DFT results

Compound, Case, Theory, Remark, Transition level above valence band of amorphous In2O3 (-1/-2) [eV]
interstitial O near the interface of amorphous HfO2 on amorphous In2O3, "2.9 Å into the amorphous In2O3 from interface 2, bonded to 1 Hf + 2 In at charge +1, bonded to 4 In at charge -2", TASK, one site in one model; a metastable level in HSE06; the glass itself may hold the carrier; not converged with the cell's size; its depth differs with its charge; the same calculation in HSE06 missed its lab check, 0.84